Calculated properties

Compound; Symmetry; Functional; Remark; Mixing enthalpy (reference states: Al and Ni, both in space group Fm-3m) [meV atom⁻¹]
AlNi; P4/mmm; revPBE; doubtful: the cell and its end members may not have kept one structure; -650.1